DFT results

- an intermediate of the gas-phase ligand exchange MoCl5 + BH3 → MoHCl4 + BH2Cl, doublet, with both the old and the new bonds: ωB97X-D3(BJ) entropy with respect to the infinitely separated reactants (298 K, 1 bar) -155.4 J/(mol K), Mo···B separation in the additional bonding contact between the reactants 2.69 Å, Mo-B Mayer bond order (extra bond between the reactants) 0.21, Hirshfeld fragment charge (first reactant) 0.16 e, total spin population on the atoms of the first reactant 1.01
- Al7BN8 in Cm, Al-site W (W_Al), chemically ordered alloy, 4b site, 4 N neighbors, mean bond length 1.90 Å: DD-RSH-CAM (remark: spin-orbit coupling matters here, and is left out; less sure for a partly filled d or f shell) (0/−1) thermodynamic transition level above the valence band edge 4.36 eV, (0/−1) thermodynamic transition level below the conduction band edge 1.55 eV
- OH-terminated α-quartz SiO2(0001) (geminal silanols, 9.7 OH/nm²), etch step (*O)Si(OH)3 + H2O(g) → *OH + Si(OH)4(g) (H2O breaking the last Si-O back bond; once the site has reacted with 1 H2O), 1.44 nm² surface cell: HSE06-D3(BJ)//r2SCAN+rVV10 with a CCSD(T) cluster correction (remark: r2SCAN+rVV10 missed its lab check on barriers; a higher saddle may lie on the way) E_a (from the adsorbed state) 1.58 eV, transition-state energy minus the sum of the isolated reactant energies 0.96 eV, transition-state energy relative to the adsorbed products 1.24 eV
- pair of neutral Tc and Lu atoms in vacuum, lowest-lying state found, taken as positive with the positive pole at Lu: scalar-relativistic r2SCAN permanent dipole moment (PDM) at R = 0.35 Å -0.96 D, permanent dipole moment (PDM) at R = 0.4 Å -0.26 D, permanent dipole moment (PDM) at R = 0.45 Å -5.67 D, permanent dipole moment (PDM) at R = 0.5 Å -2.45 D, permanent dipole moment (PDM) at R = 0.6 Å -0.22 D, permanent dipole moment (PDM) at R = 0.7 Å 0.21 D
- MoSi2(101) in I4/mmm, C11b, 17.8 Å slab model, (1×1) relaxed, interlayer d = 0.98 Å at the cleavage plane, Si terminating layer on each face: r2SCAN work function 5.08 eV [lab value: MoSi2 (I4/mmm): work function = 4.5 eV]
- polar o-HfO2(001) (space group Pca2_1) between TaN(001) electrodes in short circuit, film thickness 8 cation planes, misfit strain taken up by rock-salt TaN, sharp interfaces, no domain walls, P measured from cubic fluorite: RPBE on r2SCAN+rVV10 geometries (remark: the same calculation in r2SCAN+rVV10 missed its lab check; the electrode is strained by up to 6.4%; an electrode reconstructed; includes any change in the interface's bonding) n-type SBH difference between polarization states (away from minus toward the electrode) 0.70 eV
- β-Ga2O3 in C2/m, C on O's site next to interstitial H, charge +1, on the O site with 3 Ga at 1.84 to 1.94 Å, atom: Ga with 5 O at 1.95 to 2.23 Å and 1 C at 1.98 Å, 2.0 Å from the defect: r2SCAN ground-state partial charge on gallium from Bader analysis 1.82 e, change in Ga Bader charge relative to the perfect crystal -0.18 e
- α-Al2O3 in R-3c, N in an interstitial position (N_i), charge +1, spin 1, about C1 symmetry, nucleus: Al with 6 O at 1.79 to 1.99 Å, 2.4 Å from the atom with the most spin: DD-PBE0 on HSE06 geometries (remark: a lower, rearranged state exists; the ground state is unsure; the isotropic part lacks core polarization) isotropic component of the aluminum-27 hyperfine interaction 10.1 MHz, ²⁷Al anisotropic hyperfine constant b (A∥ = a + 2b) 2.06 MHz
- EI fragmentation CH3CHFCH3 + e⁻ → [CH3]⁺ + CH3CHF + 2e⁻ (gas phase), parent molecule: 2-fluoropropane: B2GP-PLYP-D3(BJ)//ωB97X-D3(BJ) (remark: this method's mean absolute error is over its lab check's limit) thermochemical threshold at 0 K 13.56 eV
- an adlayer of OH on Al/Ni-terminated NiAl(110), 0.94 nm² cell: r2SCAN+rVV10//rev-vdW-DF2 (remark: not checked against measurements; the surface itself rearranges; lies above a mixture of thinner and denser layers in rev-vdW-DF2) mean reaction energy per adsorbate for forming the adlayer from H2O(g) and H2(g), at 10.7 nm⁻² -0.94 eV
- C2H2 adsorbed on Si-terminated TaSi2(10-12): rev-vdW-DF2 (remark: this method missed its lab check on binding energies) free energy of adsorption with harmonic vibrational contributions at 200 °C and 10 Pa -1.34 eV, free energy of adsorption with harmonic vibrational contributions at 300 °C and 10 Pa -1.08 eV, free energy of adsorption with harmonic vibrational contributions at 400 °C and 10 Pa -0.82 eV
- Rh(cyclo[CCHCHCHCH])(C2H4)2 adsorbed on Al/Rh-terminated RhAl(110): r2SCAN+rVV10//rev-vdW-DF2 (remark: the same calculation in rev-vdW-DF2 missed its lab check) formation energy relative to Rh(s), CH4(g) and H2(g) 9.91 eV
- interstitial-type H defect near the boundary of non-crystalline SiO2 on non-crystalline InGaZnO4, distance to interface 1 = 0.9 Å, in a-InGaZnO4, CN(O) = 1 at q = +1, CN(Ga) = 2 at q = -1: HSE06 (remark: one site in one model; one charge is only metastable; this method missed its lab check; includes rebonding) ΔQ between the relaxed geometries of charge states +1 and -1 20.0 amu^½ Å
- monoclinic HfO2(001) after amination, with 3.8 bridging NH2 and 3.8 bridging OH per nm², etch step *Hf + *NH2 + HCl(g) → *Hf-Cl + NH3(g) (HCl turning NH2 into NH3), 1.06 nm² surface cell: ωB97M-V//r2SCAN+rVV10 (remark: not checked against measurements; a better way to the gas may need less; the surface is metastable, as it has a lower form) product desorption energy 1.27 eV
- NH2NH_ad on the molybdenum (110) facet already bearing Cp ligands at a surface density of 2.3 nm⁻², surface cell area 1.75 nm²: rev-vdW-DF2 net charge of the adsorbed species by Bader analysis -0.55 e, change in surface work function after adsorption -0.15 eV, largest harmonic frequency of the adsorbed species 3311 1/cm
- tetragonal P42/nmc HfO2 with Ti substituting 6.25% of the cations, in-plane lattice fixed to the polar phase's (111) plane at 0% biaxial strain, most stable orientation of this phase, one Hf30Ti2O64 special quasirandom structure: r2SCAN+rVV10 average QTAIM atomic charge of Ti 2.34 e, average QTAIM atomic charge of Hf 2.74 e, average QTAIM atomic charge of O -1.36 e
- N loss from adsorbed MoNI3 to give MoI3* and N* on β-Mo2N(001) with Mo/N termination: harmonic transition-state theory on RPBE//rev-vdW-DF2 (remark: the barrier may be far too high, as the path may not begin at the reactant's lowest pose; only an estimate, as no saddle converged) log10 k_b (s⁻¹ per site, unit coverages) at 300 °C 7.3
- electron-attachment-induced cleavage of vapor-phase GeF2(NH2)2 into neutral GeF(NH2)2 and the atomic fluorine anion: r2SCAN-D4//ωB97X-D3(BJ) (remark: not checked against measurements) thermochemical threshold at 0 K 2.15 eV
- Si-I, N in an interstitial position (N_i), q = +1: r2SCAN (remark: such values missed their lab check; one k-point can split like atoms by about 0.3 eV; the frozen core may make Si's shifts 10 to 20% too large) mean initial-state Si 2p binding energy shift of 2 atoms at 4.0 Å from the defect centre, relative to the pristine crystal 0.38 eV
- the gas-phase reaction GeH3(hmds) → GeH2 + SiMe3(NHSiMe3), hmds: bis(trimethylsilyl)amido: PBE0-D3(BJ) magnitude of the imaginary frequency at the transition state 1489 1/cm, d(Ge-H) of the breaking bond in the transition state 1.598 Å, d(Ge-N) of the breaking bond in the transition state 2.067 Å, internuclear distance of the partially formed N-H bond in the activated complex 1.490 Å
- deprotonation of [Mn(H2O)6]²⁺ in water to give [Mn(OH)(H2O)5]⁺ and H⁺: ωB97M-V/SMD//B3LYP-D4 with 12 explicit outer waters (remark: this method missed its lab check; the method's mean absolute error on like measurements is 1.6 log units) ionisation constant pKa at 25 °C 7.8, ΔG°_rxn(25 °C) 44.6 kJ mol⁻¹
- gaseous LaCl3(C2H4), name: trichloro(ethylene)lanthanum: binary-encounter-Bethe (BEB) theory on Hartree-Fock orbitals with an ωB97M-V threshold (remark: not checked against measurements; Hartree-Fock's electronic state may differ from DFT's) total EI cross section (100 eV) 18.3 Å², total EI cross section (200 eV) 14.2 Å², total EI cross section (500 eV) 8.16 Å², total EI cross section (1000 eV) 4.91 Å²
- adsorbed Rh(CH2CHCH)(CO)2 on Rh(211): rev-vdW-DF2 shortest bond from adsorbate Rh to surface Rh 2.68 Å, smallest bond length between C of the adsorbate and Rh of the surface 2.01 Å, max. Rh-C bond length (adsorbate) 2.29 Å, longest C–C bond in the adsorbed species 1.46 Å, intra-adsorbate C–O bond length 1.18 Å
- 4H-SiC in P63mc, N on C's site next to a vacancy of Si, in its lowest form at each charge: HSE06 (remark: not checked against measurements) lowest eigenvalue of the elastic dipole tensor in charge state 0 (positive for lattice expansion) -3.3 eV, second-largest principal component of the elastic dipole tensor for charge state 0 (positive if the defect expands the lattice) -0.7 eV, highest principal component of the elastic dipole tensor, P_max (charge state 0, positive for expansion of the host) 7.0 eV
- SiHCl adsorbed on Si-terminated Mo5Si3(110): rev-vdW-DF2 smallest bond length between Si of the adsorbate and Mo of the surface 2.52 Å, intra-adsorbate Si–H bond length 1.50 Å, intra-adsorbate Si–Cl bond length 2.11 Å
- BCl3/amorphous InGaZnO4 adsorption system with a bare substrate, non-dissociative adsorption, θ = 0.86 nm⁻²: rev-vdW-DF2//r2SCAN+rVV10 (remark: not checked against measurements; partly dissociated, with a bond stretched by over 18%; one small patch, and a learned potential made the glass; at best metastable, as a reacted form is lower in r2SCAN+rVV10) adsorption energy, negative when adsorption is favourable -1.98 eV
- gaseous SeO2F2⁺, doublet, cation of: difluorodioxoselenium: ωB97X-D3(BJ) θ(O–Se–O) 114 deg
- TaN in P-6m2, vacancy-mediated migration of Ni, N-site substitutional–vacancy pair, vacancy also on the N site: optB86b-vdW on r2SCAN geometries (remark: not checked against measurements; may not be converged with the cell's size) vacancy–solute binding energy, positive for attraction 0.99 eV
- BaIrIn2 in Cmcm, geometry optimized at the r²SCAN level, axis convention a < c < b: r2SCAN + spin-orbit coupling + Boltzmann transport with a constant mean free path (remark: not checked against measurements) orbital contribution to the transverse MR ratio (3-axis avg., B·λ = 100 T·nm) 2.5 %, orbital contribution to the transverse MR ratio (3-axis avg., B·λ = 1000 T·nm) 66 %, orbital LMR at B × MFP = 100 T nm (mean of three axes) 0.86 %, orbital LMR at B × MFP = 1000 T nm (mean of three axes) 15 %
- Y3SnC in Pm-3m, r2SCAN structure: LAK + Boltzmann transport with a constant mean free path (remark: the same calculation in r2SCAN missed its lab check) ordinary Hall effect (OHE) coefficient at 295 K (weak field, negative for electrons) -5.89 ×10⁻¹⁰ m³/C
- pair of neutral Ne and Ru atoms in vacuum, lowest electronic state found, unrestricted calculation: scalar-relativistic r2SCAN expectation value of the total spin-squared operator S² at r = 0.5 Å 2.21, expectation value of the total spin-squared operator S² at r = 0.6 Å 2.16, expectation value of the total spin-squared operator S² at r = 0.7 Å 2.10, expectation value of the total spin-squared operator S² at r = 0.8 Å 2.01, expectation value of the total spin-squared operator S² at r = 0.9 Å 2.02, expectation value of the total spin-squared operator S² at r = 1 Å 2.03
- gaseous SiCp, name: (cyclopentadienyl)silicon: binary-encounter-Bethe (BEB) theory on Hartree-Fock orbitals with an ωB97M-V threshold (remark: not checked against measurements) total EI cross section (50 eV) 14.8 Å², total EI cross section (70 eV) 15.0 Å², total EI cross section (100 eV) 14.2 Å², total EI cross section (200 eV) 10.8 Å², total EI cross section (500 eV) 6.19 Å², total EI cross section (1000 eV) 3.71 Å²